Simulation summary

| Crystal | Space group | System | Theory | Vacuum work function [eV] |
|---|---|---|---|---|
| beta-Nb2C | - | (11-20) face, 10.8 Å film | rev-vdW-DF2 | 3.63 |
| Ir2CoAl4 | #166 | (0001) face, 13.3 Å film | r²SCAN | 4.51 |
| U3Si | I4/mcm | (101) surface, 4.8 Å film | LDA | 3.89 |
| Ga6Sn | #125 | (101) face, 9.4 Å film | HSE06 | 4.22 |
| LaPtPdAl2 | #129 | (100) face, 8.7 Å film | PBEsol | 3.94 |
| Ti5GeSb2 | #140 | (101) face, 9.2 Å film | r2SCAN+D3(BJ)-ATM | 3.89 |
| Ir3Zn7 | #12 | (100) face, 6.7 Å film | BEEF-vdW | 4.96 |
| PdBr3 | #12 | two-dimensional structure, 2 layers | r2SCAN+D3(BJ) | 5.97 |
| Ag8As | #139 | (100) face, 17.3 Å film | TASK | 3.55 |
| HfCu2 | P6/mmm | (10-11) surface, 11.2 Å film | optB86b-vdW | 4.39 |
| Ti5Rh4Pt | #123 | (110) face, 6.1 Å film | LDA | 4.15 |
| NbPt2 | Immm | (110) surface, 4.6 Å film | PBEsol | 4.78 |